Computed values

Crystal & Space group & Case & Functional & Result \\
\hline
ScBiS2 & C2/c, No. 15 & - & r2SCAN & shortest distance between two atoms 2.554 Å \\
TiSn3S6Se2 & R-3m, No. 166 & Te substitutional on Se (Te_Se), 1 in 4 & HSE06 & calculated widest gap near the Fermi level 0.778 eV; calculated gap between filled and empty levels 0.778 eV \\